With HSE, we obtain for a neutral tellurium vacancy in a sheet of WSeTe (36-atom cell) (remark: doubtful) an electron affinity of 3.67 eV. With GGA-PBEsol, we obtain for half-Heusler TiNiSi(110) (7.9 Å film) an electron affinity of 4.04 eV. Calculations on zinc-blende GaSb(110) (space group No. 216) (11.0 Å film) with revPBE yield an electron affinity of 3.94 eV. As measured, the (110) surface of GaSb (F-43m) has an electron affinity of 4.06 eV (single crystal, (110) face, photoelectric threshold minus gap). Calculations on a sheet of SnPtS4 (space group No. 10) (1 layer) with PW91 yield an electron affinity of 4.76 eV.